Calculated properties

| Compound | Symmetry | Theory | Largest atomic moment [μB] | Magnetisation [T] |
|---|---|---|---|---|
| Zr7TaO16 | P1 | r²SCAN | 0.29 | 0.04 |